DFT results

| crystal | space group | functional | result |
|---|---|---|---|
| KMn4AsSe3 | Cmcm | r2SCAN meta-GGA | calculated density 3.84 g/cc; atomization energy per atom 3.59 eV per atom |
| CsBa2CaF7 | P4/mbm | r2SCAN meta-GGA | formation energy from the elements -3.87 eV per atom |
| EuTiNb2N4 | P-3m1 | DFT (PBEsol) | PBEsol (∂P/∂T)_V at 300 K 5.00 MPa/K |
| Sc2PdIn | Fm-3m | DFT (PBE) | mean atomic volume 20.5 Å³ per atom |
| Rh4TlAs3 | Imm2 | r2SCAN meta-GGA | formation energy from the elements -0.45 eV per atom |
| CsTiCl3 | P63/mmc | r²SCAN+rVV10 | calculated density 3.52 g/cc; decomposition energy (negative if stable) -49 meV/atom; atomization energy per atom 4.07 eV per atom |
| NO3Br | Cmc21 | r²SCAN+D4 | formation energy from the elements -0.09 eV per atom |
| Sr2CuTiO5 | P4/mmm | the learned potential PET-MAD, at its own relaxed structure and not DFT's | MLIP-relaxed volume 12.81 Å³ per atom; MLIP formation energy (MLIP-relaxed structures) -2.712 eV per atom; ΔE_MLIP vs. competing phases (all phases MLIP-relaxed) 77 meV/atom |
| Na2ThTeO6 | P42 | r2SCAN meta-GGA | mean atomic volume 13.8 Å³ per atom |
| Na2Mg3Sn2 | Ibam | r2SCAN meta-GGA | formation energy from the elements -0.28 eV per atom |
| Co3Ga2Al | P4/mmm | r2SCAN meta-GGA | bulk modulus B 175 GPa |
| KLaFe4O8 | P-31m | r²SCAN+U | maximum magnetic moment on an individual atom 3.63 μ_B; saturation magnetisation μ_0M_s 0.00 T; min(E_non-FM) − EFM -306 meV per magnetic atom |